Simulation summary

Task: estimate the r2SCAN result for a (010) slab of ordered Ga0.2Al0.8P0.8As0.2 in Cm, monoclinic (5.8 Å thick).
Answer: EA 5.0 eV

Q: What does PBEsol give for a (100) slab of In2AlAsSb2 in I-4m2, tetragonal (6.6 Å thick)?
A: The EA is 4.7 eV.

Task: estimate the r2SCAN+rVV10 result for a (100) slab of Ca2MgPAs in Cmc21, orthorhombic (8.4 Å thick).
Answer: EA 2.9 eV

Task: estimate the HSE06 result for a (100) film of K2CdGeSe4 (thickness: approx. 8 Å, indexing: ordered cell, substitution: Te for outermost Se).
Answer: EA 3.4 eV

Q: What does HSEsol give for a (010) slab of KBr2 in C2/m, monoclinic (4.9 Å thick)?
A: The EA is 3.6 eV.

Q: What does HISS give for a sheet of ordered PtS0.75Se1.25 (remark: doubtful)?
A: The EA is 4.2 eV.

Q: What does PBEsol+D3(BJ) give for a (100) slab of silver indium disulfide in Pmn21, orthorhombic (8.2 Å thick)?
A: The EA is 4.6 eV.

Q: What does HSE06 give for a (110) slab of MgPb4S4Se in C2/m, monoclinic (11.6 Å thick)?
A: The EA is 3.1 eV.